Mo-on-Mo(321) thermal ALD (precursor: Mo(N(CH3)2)4, reactant: H2O), doses: 10 Pa for 2 s then 100 Pa for 10 s, with 5 s purges by a mean-field microkinetic model on r²SCAN+rVV10//rev-vdW-DF2 (worse than guessing on published processes) (remark: this model missed its lab check; every site acts as a step edge in the model; the model has no sink for the precursor's carbon, so any that stays limits growth; saturation is unsure, as dense layers rebuild the surface; no growth of Mo, with solid C favoured; that may be false, as this functional puts deposition too far uphill; not yet steady) => net growth per cycle (GPC) of Mo at 200 °C 0.0085 atoms/nm²